Calculated properties

Compound	Space group	Theory	Hydrogenic donor ionization energy E_D [meV]	Effective donor Bohr radius a_D [Å]	ε_static (point-charge screening)
Ca3MgTeSe3	P4/mmm	r²SCAN+rVV10	36.3	12.0	17.0
NaInS2	#166	r2SCAN	43.9	12.2	13.4